Calculated properties

We ran r2SCAN meta-GGA on Cr3RuAl4 (P4/mmm) and found that its magnetic moment per atom is 1.2 μB per atom.
When C7H3F2N (P21/m) (at 3 GPa) is calculated with PET-OMAD-S+D3(BJ) (machine-learned potential) (remark: without LO-TO splitting), the maximum zone-center phonon frequency (no LO-TO splitting) is 3169 cm^-1.
When K2AgAuO2 (C2/m) is calculated with DSH, the computed Eg is 4.1 eV.
When HfTi2Pt (Ama2) is calculated with r2SCAN meta-GGA, the cell volume per atom is 17 A^3/atom.
We ran PET-OMat-S (machine-learned potential) on Ge2Si7C (R3m) and found that its formation energy is 0.2 eV per atom.
When TiMnCrO6 (P312) (+2.4% shear strain between [0001] and [1-100]) is calculated with DFT (PBEsol) (remark: not the ground state), the density of states N(E) averaged over approximately EF ± 0.2 eV is 0.429 states/eV per atom, the spin polarization near EF is 99.89 %, the largest single-site spin moment (m_max) is 2.633 μ_B, the total energy per atom referenced to zero strain is 2.523 meV atom⁻¹ and the τ_shear is 3.569 GPa.
When C3F6 (P-1) (at 2 GPa) is calculated with r2SCAN+D3(BJ), the cell volume per atom is 11 A^3/atom.
When CuTa2O6 (copper(II) tantalate) (P42/mnm) (-4.5% uniaxial strain along [110]) is calculated with PBE0, the magnetic moment per atom is 0.1 μB per atom.
When Ba3Mg2Cu2Bi4 (P-3m1) (+1% biaxial strain in the (0001) plane) is calculated with DFT (PBEsol), the cell volume per atom is 32 A^3/atom.
We ran HSE06 hybrid DFT on NbV5 (P-3m1) and found that its computed Eg is 0.0 eV.
We ran MACE-MPA-0 (machine-learned potential) on CdZnSiO4 (P2/m) and found that its cell volume per atom is 10 A^3/atom.
We ran rev-vdW-DF2 on ordered MoS0.5Se1.5 (Pmn21) and found that its cell volume per atom is 20 A^3/atom.
We ran DFT (PBEsol) on Y3Cu3SeS5 (P31m) and found that its formation energy is -1.4 eV per atom.
We ran HSE06 hybrid DFT on Ni2PbGa2 (P63/mmc) (on the lattice of Pt2PbGa2) and found that its computed Eg is 0.0 eV.
When Na2ScCrSe4 (P2/m) (spins parallel) is calculated with r2SCAN meta-GGA, the largest single-site spin moment (m_max) is 3.154 μ_B.
We ran r2SCAN meta-GGA on PdSi (palladium monosilicide) (Pm-3m) and found that its density is 7.969 g/cm³, its average nearest-neighbour interatomic distance is 2.631 Å, its a-axis lattice constant is 3.038 Å and its shortest distance between palladium and a neighbouring atom is 2.631 Å. As measured, PdSi (MnP type, Pnma) has a density of 7.76 g/cm³.